## aqueous cleavage of the Si-C bond of the corner unit SiH-CH<sub>2</sub> of the Si<sub>4</sub>(CH<sub>2</sub>)<sub>6</sub> cage, H-terminated at its other corners (cluster model of SiC), by HF<sub>2</sub>⁻, extra explicit H2O: 3, etchant: 1 mol/L, pathway: direct, no adduct
r2SCAN-D4/SMD//B3LYP-D4 results
remark: this method missed its lab check; the change with temperature is unreliable
log10 of the pseudo-first-order Eyring rate constant per bond in s⁻¹ at 80 °C and 1 mol/L etchant: -11.6

## slab model of the monoclinic HfO<sub>2</sub> (-111) surface (P21/c, free-standing, 3 cation layers), H<sub>2</sub>O coverage of 4 per 44 Å² on each side
r2SCAN+rVV10 results
remark: not checked against measurements
mean d(M–OH) for surface OH bonded to 2 cations: 2.16 Å
average Bader charge on surface OH groups coordinated to 2 metal atoms: -0.69 e
mean net charge (Bader) on surface H<sub>2</sub>O with no bonded cation neighbours: -0.01 e
avg. M–H<sub>2</sub>O bond length (surface H<sub>2</sub>O, bound to 1 cation): 2.31 Å
average Bader charge of surface H<sub>2</sub>O bonded to 1 cation: 0.01 e

## wurtzite GaN (space group P63mc), As on N's site next to interstitial N, net spin 0 μB at charge +3 and 1 μB at charge +2
HISS results
remark: it has rearranged away from the named sites; one charge is never the lowest (negative U); such values missed their lab check
vertical photoionization energy for electron emission from charge state +2: 4.04 eV

## formation of Sb(N(CH<sub>3</sub>)<sub>2</sub>)2(SiH<sub>3</sub>) and HN(CH<sub>3</sub>)<sub>2</sub> from Sb(N(CH<sub>3</sub>)<sub>2</sub>)3 and SiH<sub>4</sub> in the gas phase
ωB97X-D3(BJ) results
new Sb–Si bond length in the first product: 2.55 Å
Mayer bond order between the newly bonded Sb and Si atoms in the first product: 0.99
Hirshfeld charge q(Sb) in the first product: 0.31 e
new H–N bond length in the second product: 1.01 Å
Mayer's bond order for the new hydrogen-nitrogen bond in the second-listed product: 0.98

## osmium monosilicide (space group Pm-3m), free-standing 0.57 nm diameter [100] nanowire, longitudinal transport at 300 K, one 6-atom Os<sub>3</sub>Si<sub>3</sub> unit per period
RPBE on rescaled r2SCAN geometries results
remark: not checked against measurements; functionals differ widely on its moments; its moments gain little, and may vanish with more k-points; very sensitive to the Fermi level
Sharvin conductance: 3.21 G₀
ballistic electrical conductance divided by cross-section area: 0.939 ×10¹⁵ S/m²
ratio of ballistic conductance per cross-sectional area to that of the bulk: 2.06
relative conductivity σ/σ<sub>bulk</sub> (constant-τ approximation, same τ for both): 0.807
majority-spin fraction of the ballistic conductance: 64 %

## pentatitanium trisilicide (space group P6<sub>3</sub>/mcm), S trapped at a vacancy of Si
r2SCAN+rVV10 on rescaled r2SCAN geometries results
remark: not checked against measurements
log₁₀(N<sub>vac</sub>/N<sub>host</sub>) for a trapped S fraction of 0.5 at T = 100 °C: -26.4
log₁₀(N<sub>vac</sub>/N<sub>host</sub>) for a trapped S fraction of 0.5 at T = 400 °C: -15.2
log₁₀(N<sub>vac</sub>/N<sub>host</sub>) for a trapped S fraction of 0.5 at T = 800 °C: -10.0

## single H trapped at an O vacancy in amorphous In–Sb–O with an In:Sb cation ratio of 5:1, 6 sites able to capture electrons sampled, E<sub>F</sub> − E<sub>CBM</sub> = 0
r²SCAN results
remark: a learned potential made the glass; not checked against measurements
site fraction with stable q = +1: 100 %

## ZrO<sub>2</sub>(-111) (monoclinic, hydroxylated, bridging OH at 4.5 nm⁻²), surface O atom (bonded to H and Zr, and to Zr of the adsorbate; 0.2 Å above the adsorbate-free surface's top heavy atom) beside the adsorbed product of the step (O)2Zr(NEtMe)2* + H2O → (O)2Zr(NEtMe)(OH)* + HNEtMe (earlier: Zr(NEtMe)4 binds at O-H and loses NEtMe as HNEtMe, then the grafted group loses NEtMe as HNEtMe to another O-H), adsorbed at an areal density of 0.75/nm²
r2SCAN+rVV10 results
remark: the product may have lower forms
length of the O–H bond: 0.96 Å
length of the O–Zr bond: 2.26 Å
surface–adsorbate O–Zr bond length: 2.30 Å